Computed values

An O atom (bonded to 1 In, 1 Ga and 1 Zn; 3.06 Å from the defect) at an O vacancy (charge +2; the missing O was bonded to 1 In, 1 Ga and 1 Zn; nearest metals Ga at 1.8 Å, Zn at 1.8 Å, In at 2.2 Å, Zn at 2.8 Å and Zn at 3.3 Å) in underdense amorphous InGaZnO₄ of density 5.53 g/cm³ was studied in r²SCAN (remark: not checked against measurements; a learned potential made the glass; without the cell's charged background, about 0.2 eV higher per unit of positive charge; with the core hole its sign may differ), where its initial-state O 1s core-level binding energy shift relative to the O average in the defect-free film equals -0.41 eV and its initial-state O 1s core-level binding energy shift relative to the same atom in the defect-free structure equals 0.08 eV.